an independent-particle absorption spectrum (r2SCAN+rVV10, shifted to HSE06's gap) gives Tb2BaS4 (Pnma, no. 62) (remark: 4f levels left out) a calculated offset of the absorption edge above Eg of 0.77 eV, an optical birefringence at 589 nm of 0.063 and a 589 nm refractive index of 2.48.
GGA-PBEsol predicts that NaCaLaO2F4 (Cm, no. 8) has a theoretical density of 3.87 g/cm^3 and a ΔE vs. competing phases of 161 meV/atom.